DFT results

## FeCu₉Zn₂ in #123
PBEsol results
magnetic moment: 0.25 Bohr magnetons per atom

## WIrNi₂ in #139, in the WCoNi₂ lattice
LDA results
magnetic moment: 0.00 Bohr magnetons per atom

## Rh₃Ni in #194, pressure: 8 GPa
TASK results
magnetic moment: 0.77 Bohr magnetons per atom

## alpha-MnSO₄, under biaxial strain of -3.6% in the (001) plane
r2SCAN results
magnetic moment: 0.83 Bohr magnetons per atom

## Hf₂FeSi in #63
r2SCAN results
magnetic moment: 0.17 Bohr magnetons per atom

## Eu₂STe in #123
LDA results
magnetic moment: 3.46 Bohr magnetons per atom

## SrRuFeO6 in P-31c
PBEsol+SOC results
remark: doubtful: the cells may be in different spin or electronic states, so their differences needn't come from the stated change
magnetic moment: 0.00 Bohr magnetons per atom

## DyAgCu₄ in #216, in the UAgCu₄ lattice
LDA+U results
remark: doubtful: the run may have ended in a false, metastable or unconverged electronic or spin state
magnetic moment: 0.76 Bohr magnetons per atom
experimental value: unstrained DyAgCu4 (AuBe5 type, F-43m): saturation moment per atom = 1.47 μB (polycrystal, 4.2 K, extrapolated to infinite field, Faraday magnetization)